DFT results

hydrogen interstitial defect in amorphous In-Ga-Zn oxide of metal composition In:Ga:Zn = 4:1:1, 174-atom sample no. 7, Fermi level at the conduction band minimum, against ½H2 | HISS (remark: a learned potential made the glass; the activation energy is too high, to judge by measurements; corrected for the glass's own relaxation) | formation energy of the most stable site plus percolation barrier for migration, charge +1 0.30 eV
CO2 adsorbed on CH3-terminated Si(111), with one CH3 on each top Si atom, coverage 0.87 per nm², reacted: C2H3O2 (with CH3 from the surface, on Si) | rev-vdW-DF2//r2SCAN+rVV10 (remark: not checked against measurements; other products may be lower) | ΔE_ads, reactive, from the gas phase (exothermic < 0) -0.53 eV
diffusion of the Si vacancy in bulk C11b MoSi2 | r2SCAN (remark: not checked against measurements) | migration energy barrier 0.58 eV
pristine Ru(0001), RuO4 adsorbed on a full inhibitor layer of hexanethiol (bound by HexSH → C6H13S* + ½ H2; 5.7 per nm²), less one molecule per cell,, 1.57 nm² cell, gas at 10 Pa | transition-state theory on rev-vdW-DF2//r2SCAN+rVV10 (remark: not checked against measurements; with estimated vibrations) | lg θeq for molecular adsorption at 250 °C, with no reactions considered 0.0
SiF2CH3* → CH3* + SiF2* on Mo(110) | RPBE//rev-vdW-DF2 (remark: not checked against measurements) | reaction energy at infinite separation of the adsorbed species 0.05 eV
gas-phase reaction GaBr2 → GaBr + Br | a collision-limit estimate on ωB97M-V//PBE0-D3(BJ) (remark: not checked against measurements) | log10 of the upper limit to the high-pressure-limit rate constant (s⁻¹) at 200 °C 0.1 | log10 of the upper limit to the high-pressure-limit rate constant (s⁻¹) at 300 °C 2.7 | log10 of the upper limit to the high-pressure-limit rate constant (s⁻¹) at 400 °C 4.5
neutral C atom interacting with a neutral Os atom in vacuum, lowest electronic state found, the interaction energy over the bare nuclei's repulsion | scalar-relativistic r2SCAN (remark: not checked against measurements) | ratio of the interatomic potential to the unscreened nuclear Coulomb repulsion at 0.5 Å 0.0526 | ratio of the interatomic potential to the unscreened nuclear Coulomb repulsion at 0.6 Å 0.0349 | ratio of the interatomic potential to the unscreened nuclear Coulomb repulsion at 0.7 Å 0.0231
neutral O atom interacting with a neutral Ca atom in vacuum, lowest electronic state found, head-on collision, by centre-of-mass energy | scalar-relativistic LDA (remark: not checked against measurements) | distance of closest approach r0 at E = 1000 eV 0.3534 Å | distance of closest approach r0 at E = 3000 eV 0.2171 Å
the reaction CH3CCC(CH3)O* → CH3C(O)CCCH2* + H* on Ru/Si-terminated CsCl-type RuSi(110) | rev-vdW-DF2 (remark: this method missed its lab check) | reaction barrier measured from the adsorbed reactant 0.73 eV | TS energy vs. gas-phase reactant -1.86 eV
charge-compensated Y/Ce co-doped polar orthorhombic Hf0.5Zr0.5O2 (Pca2_1) with Y on 6.25% and Ce on 3.12% of cation sites and vacancies on 1.56% of O sites, stress-free, one quasi-random Zr15Hf14Y2CeO63 cell, uniform polarization reversal with the polar and spacer layers swapping roles | r2SCAN+rVV10 | mean anion shift relative to the cation sublattice 0.512 Å | path-averaged dynamical charge of the anion -1.95 e
CH3N(C)CH2CH2N(C)CH2(ads) on CoAl(110) with Al/Co termination | rev-vdW-DF2 (remark: this method missed its lab check) | E_f [CH4(g)/NH3(g)/H2(g) reference] 6.13 eV
reaction of adsorbed MoO2(NH2)Cl to form adsorbed MoO2(HCl)(NH) at the molybdenum/nitrogen-terminated (001) face of beta-phase Mo2N | harmonic transition-state theory on rev-vdW-DF2 (remark: this method missed its lab check on barriers; the program warned about an electronic state; probably too high; no saddle, and the path may rise further) | log10 of the forward rate constant in s⁻¹ at 200 °C -12.5 | log10 of the forward rate constant in s⁻¹ at 300 °C -7.7 | log10 of the forward rate constant in s⁻¹ at 400 °C -4.3 | log10 of the reverse rate constant in s⁻¹ at 300 °C 13.0
Ge in place of one Si atom 6.1 Å below the Si-terminated CoSi2(111) surface | r2SCAN+rVV10 on rescaled rev-vdW-DF2 geometries (remark: the same calculation in rev-vdW-DF2 missed its lab check on pure metals; the thin clean slab is slightly more stable with its upper planes slid) | substitution energy of Ge for Si relative to bulk Ge and bulk Si 0.72 eV
YAG (Y3Al5O12) (Ia-3d), P_i | HSE06 (remark: a lower state may be missing; an unsure finite-size correction; the host's gap may be too narrow; this method missed its lab check) | transition level (3+/5+) above Ev 2.22 eV | transition level (3+/5+) below Ec 4.07 eV
amorphous In-Zn oxide (In:Zn = 1:3), Zn atom (bonded to 4 O; 2.92 Å from the defect) at an O vacancy (charge +2; the missing O was bonded to 3 In and 1 Zn; nearest metals In at 2.0 Å, In at 2.2 Å, In at 2.6 Å, Zn at 2.8 Å and Zn at 2.9 Å) | r2SCAN (remark: such values missed their lab check; a learned potential made the glass; includes a lasting rearrangement of the glass; the sign means little, as η is near 1) | QCC C_Q for Zn-67 16.7 MHz | η (EFG) 0.95
CH3NC(CH3)(O)NCH3* → CH3NC(CH3)O* + CH3N* on Rh(111) | rev-vdW-DF2 (remark: not checked against measurements) | reaction energy at infinite separation of the adsorbed species -1.69 eV
GaAs:Cd (F-43m, N_Cd = 8.1×10²⁰ cm⁻³, 3.7% of Ga sites), periodic array of neutral dopants, at the undoped r2SCAN lattice, no spin-orbit coupling | LAK on r2SCAN geometries (remark: not checked against measurements) | VBM energy of the doped crystal relative to the pristine VBM, after alignment at the host cores 0.164 eV | remaining spectral weight at the top of the valence band 87 % | atom-projected weight of Cd at the valence band edge EV 5.1 % | EC(doped) − EC(undoped) with the host cores aligned 0.045 eV | conduction-band-edge spectral weight after doping 94 % | cadmium character of the conduction band edge 0.2 %
clean TiN(100), tricarbonyl(trimethylenemethane)ruthenium adsorbed on a full inhibitor layer of ethanol (bound by EtOH → C2H5O* + ½ H2; 6.7 per nm²), less one molecule per cell,, 1.78 nm² cell | optB88-vdW//r2SCAN+rVV10 (remark: not checked against measurements) | molecular adsorption energy (negative if bound) -0.75 eV
clean (110)-oriented InP surface, reaction Ga(C2H5)3(g) → Ga(C2H5)2* + C2H5* (dissociative adsorption; Ga(C2H5)2 goes to the P atom and C2H5 to the In atom) at two top atoms that surface each other across a trough (bare In and bare P), 1.47 nm² cell | RPBE//r2SCAN+rVV10 (remark: r2SCAN+rVV10 missed its lab check on barriers) | barrier height referenced to the adsorbed state 0.19 eV | transition-state energy relative to the separated reactants 0.19 eV | reverse reaction barrier 0.10 eV
zero-bias MIM junction of FE Hf0.5Zr0.5O2(001) (Pca2_1) with W(110) on both sides, 8 cation planes thick, ordered alloy, bcc W strained to fit the film, abrupt single-domain model, polarization counted from cubic fluorite, with 1/2 O added and 1/2 H added for each outermost cation at its top interface, at the bottom electrode | PBEsol on r2SCAN+rVV10 geometries (remark: the same calculation in r2SCAN+rVV10 missed its lab check; includes any change in the interface's bonding) | n-type SBH difference between polarization states (away from minus toward the electrode) -0.30 eV
gas-phase dissociative electron attachment e⁻ + HNEtMe → CH2NHMe + CH3⁻, parent molecule: ethylmethylamine | ωB97M-V//ωB97X-D3(BJ) (remark: not checked against measurements) | thermodynamic energy threshold E_thr at 0 K 3.39 eV
amorphous InGaZnO4 (cooled at 3 K/ps), Zn atom (bonded to 4 O; 2.39 Å from the defect) at interstitial H (charge -1; as a hydroxyl; nearest metals Ga at 2.4 Å, In at 2.4 Å, Zn at 2.4 Å, In at 2.7 Å and Ga at 3.4 Å) | LAK on r2SCAN geometries (remark: such values missed their lab check; a learned potential made the glass; metals trap two of the electrons, and in HSE06 such forms are almost never as stable as charge +1; includes a lasting rearrangement of the glass) | QCC C_Q for Zn-67 23.1 MHz
an O vacancy in amorphous In-Zn oxide (In:Zn = 5:1), 174-atom sample no. 3 | HSE06 (relaxed in HSE06) (remark: a learned potential made the glass; not checked against measurements; the RPA puts such levels lower in energy; corrected for the glass's own relaxation) | (+2/0) charge transition level below the conduction band minimum, between the most stable site of each charge state -0.59 eV
As2Se3 (C2/m), B_As, on the 4i site with 6 Se neighbours at a mean 2.69 Å | DD-RSH-CAM (remark: a charge may not be stable; this method missed its lab check) | transition level (2-/0) above Ev 0.83 eV | transition level (2-/0) below Ec 0.10 eV